compound & space group & functional & result \\
\hline
C19H14F2O5 & P-1 & r²SCAN+rVV10 & electron density-of-states effective mass 10 mₑ; N_C (300 K) 8.4e+20 cm^-3; energy of the next conduction band above the lowest one 0.00 eV; density-of-states mass m_d* for holes 19 mₑ; valence band effective density of states N_v at 300 K 2e+21 cm^-3; energy spacing of the two uppermost valence bands 0.04 eV \\
CaGdCuSeS2 & #63 & HSE & theoretical band gap 2.05 eV \\
La4Au2O & #64 & r²SCAN & L* 80; CIELAB red-green coordinate a* -2; b* value 9; C*_ab 9 \\
BaI2 & #189 & r²SCAN+rVV10 shifted to the HSE06 gap & n(E ⊥ c) at 589 nm 2.13; refractive index for 589 nm light polarised parallel to the c-axis 2.10 \\